Simulation summary

- Zr3TiN4 (space group R-3m), -3% biaxial strain in the (0001) plane: DFT (LDA) DOS within ~0.2 eV of E$_{F}$ 0.320 states/eV per atom